First-principles data

- α-cristobalite SiO2(101) with 4.9 single silanols per nm², C atom (in a molecule with no bond to the surface; bonded to 2 H, N and C) of intact adsorbed BuNH2, coverage 0.61 per nm²: PBEsol ΔSCF on r2SCAN+rVV10 geometries (remark: its lab check passed, but had no case like this) core-level C 1s binding energy (from the vacuum level of the adsorbate-free surface, calibrated to one measured line) 291.31 eV